Computed values

We ran r2SCAN meta-GGA on rhombohedral Ba3Lu4O9 [No. 155] (-2% (0001) biaxial strain) and found that its lattice constant a is 5.879 Å, its lattice constant c is 25.16 Å, its density is 8.308 g/cm³, its mean distance to the nearest neighbour is 2.252 Å, its shortest distance from Ba to its first shell of neighbours is 2.663 Å and its longest distance from Ba to its first shell of neighbours is 2.749 Å.